DD-r2SCAN run on low quartz (SiO2), C-Ge pair (CSi–GeSi), in its lowest form at each charge (remark: not checked against measurements) finished: transition level above valence band (+1/0) = 2.59 eV, pressure coefficient of the transition level's height above the valence band (+1/0) = -93 meV/GPa, pressure coefficient of the transition level's depth below the conduction band (+1/0) = 222 meV/GPa
r2SCAN with HSE06 band edges run on rutile TiO2 (P42/mnm), Ni on Ti's site (remark: less sure for a partly filled d or f shell; a charge may not be stable; the host's gap is unsure; this method missed its lab check) finished: transition level above valence band (+2/0) = 0.29 eV, transition level below conduction band (+2/0) = 3.09 eV
HSE06 run on monoclinic HfO2 (P2_1/c, no. 14), Ta-H pair (Ta_Hf–H_i), net spin 1 μB at charge +1 and 0 μB at charge 0, in a metastable form at charge +1 (remark: one charge is never the lowest (negative U)) finished: transition level above valence band (+1/0) = 2.95 eV, transition level below conduction band (+1/0) = 2.77 eV
HSE06 run on wurtzite AlN, Be-vacancy pair (BeAl–VN), net spin 0 μB at charge 0 and 1 μB at charge -1 finished: transition level above valence band (0/-1) = 5.09 eV, transition level below conduction band (0/-1) = 0.51 eV
r2SCAN with HSE06 band edges run on BN (F-43m), interstitial Si (remark: a lower state may be missing; the guest may have taken a host atom's site; an unsure finite-size correction; the host's gap may be too narrow) finished: transition level above valence band (+4/+2) = 1.64 eV, transition level below conduction band (+4/+2) = 4.15 eV, transition level above valence band (+2/+1) = 2.60 eV, transition level below conduction band (+2/+1) = 3.19 eV
r2SCAN with HSE06 band edges run on Al2MgO4 spinel, W interstitial defect (W_i) (remark: a lower state may be missing; spin-orbit coupling matters here, and is left out; less sure for a partly filled d or f shell; an unsure finite-size correction; the host's gap may be too narrow) finished: transition level above valence band (+4/+3) = 2.66 eV, transition level below conduction band (+4/+3) = 4.52 eV, transition level above valence band (+3/+2) = 4.78 eV, transition level below conduction band (+3/+2) = 2.40 eV
HSE06 run on hafnon (HfSiO4), substitutional K on the Hf site (KHf) (remark: the host's gap may be too narrow) finished: transition level above valence band (-1/-2) = 1.32 eV, transition level below conduction band (-1/-2) = 5.92 eV, transition level above valence band (-2/-3) = 1.58 eV, transition level below conduction band (-2/-3) = 5.67 eV
r2SCAN+rVV10 on r2SCAN geometries run on nickel interstitial in amorphous Al2SiO5, mean over cells' lowest sites (remark: not checked against measurements; a learned potential made the glass; inside a band) finished: transition level above valence band (+3/+2) = -1.04 eV
DD-RSH-CAM run on Al2SbAs (P-4m2, no. 115), Fe interstitial defect (Fe_i), an ordered alloy (remark: a lower state may be missing; spin-orbit coupling matters here, and is left out; less sure for a partly filled d or f shell; this method missed its lab check) finished: transition level above valence band (+2/+1) = 0.80 eV, transition level below conduction band (+2/+1) = 0.62 eV
HISS run on cubic BAs, substitutional Ti on the B site (TiB), net spin 1 μB at charge 0 and 2 μB at charge -1 (remark: this method missed its lab check) finished: transition level above valence band (0/-1) = 1.54 eV, transition level below conduction band (0/-1) = 0.61 eV
HSE06 run on ZrHfO4 (P-1, no. 2), substitutional Rh on the Zr site (RhZr), an ordered alloy (remark: less sure for a partly filled d or f shell; a charge may not be stable; an unsure finite-size correction; the carriers may be the host's own; the host's gap may be too narrow) finished: transition level above valence band (-3/-5) = 5.37 eV, transition level below conduction band (-3/-5) = 0.08 eV
HSE06 run on β-Ga2O3, Ca-vacancy pair (CaGa–VO), on the Ga site with 4 O neighbours at a mean 1.84 Å and the O site with 3 Ga neighbours at a mean 1.91 Å, net spin 1 μB at charge +2 and 0 μB at charge +1, in a metastable form at charge +1 finished: transition level above valence band (+2/+1) = 0.52 eV, transition level below conduction band (+2/+1) = 3.69 eV
DD-RSH-CAM run on rhombohedral YOF (R-3m), Pt on Y's site (remark: spin-orbit coupling matters here, and is left out; less sure for a partly filled d or f shell; a charge may not be stable; the host's gap may be too wide) finished: transition level above valence band (+2/+1) = 2.27 eV, transition level below conduction band (+2/+1) = 6.26 eV, transition level above valence band (+1/0) = 2.49 eV, transition level below conduction band (+1/0) = 6.03 eV, transition level above valence band (-1/-2) = 5.90 eV, transition level below conduction band (-1/-2) = 2.63 eV
HSE06 run on single Si atom adsorbed on suspended single-layer black phosphorus (remark: a charge is only barely stable; such values missed their lab check) finished: transition level above valence band (+1/0) = 0.06 eV, transition level below conduction band (+1/0) = 1.54 eV, transition level relative to the vacuum level (+1/0) = -5.40 eV
dielectric-dependent range-separated hybrid r2SCAN run on adsorbed Au atom on an isolated WS2 monolayer (2H polytype) with both in-plane lattice constants expanded by 2% (remark: such values missed their lab check) finished: transition level above valence band (+1/0) = 0.66 eV, transition level below conduction band (+1/0) = 1.76 eV, transition level relative to the vacuum level (+1/0) = -5.66 eV
HSE06 run on 4H-SiC (P6_3mc, no. 186), N-P pair (NC–PC), in its lowest form at each charge (remark: its two charges lie on unlike sites or axes; not checked against measurements) finished: transition level above valence band (+1/0) = 2.65 eV, pressure coefficient of the transition level's height above the valence band (+1/0) = 6 meV/GPa, pressure coefficient of the transition level's depth below the conduction band (+1/0) = -4 meV/GPa